{"compound": "La2Ru12Si7", "space_group": "P-6", "method": "DFT-r2SCAN", "DOS at the Fermi level [per eV per atom]": 0.86}
{"compound": "Zr4C2O", "space_group": "C2/m", "method": "DFT-r2SCAN", "DOS at the Fermi level [per eV per atom]": 0.35}
{"compound": "Ca2Cu3AgP4", "space_group": "P-4m2", "method": "DFT-r2SCAN", "DOS at the Fermi level [per eV per atom]": 0.34}
{"compound": "Ca2Rh3Ga5", "space_group": "Ibam", "method": "DFT-r2SCAN", "DOS at the Fermi level [per eV per atom]": 0.53}
{"compound": "BaYPd2Al4", "space_group": "Amm2", "method": "DFT-r2SCAN", "DOS at the Fermi level [per eV per atom]": 0.56}
{"compound": "Hf3Rh2Si3", "space_group": "Cmcm", "method": "DFT-r2SCAN", "DOS at the Fermi level [per eV per atom]": 0.55}
{"compound": "YTaPd6", "space_group": "P4/mmm", "method": "DFT-r2SCAN", "DOS at the Fermi level [per eV per atom]": 0.33}
{"compound": "YPt2Sn", "space_group": "P6_3/mmc", "method": "DFT-r2SCAN", "DOS at the Fermi level [per eV per atom]": 0.44}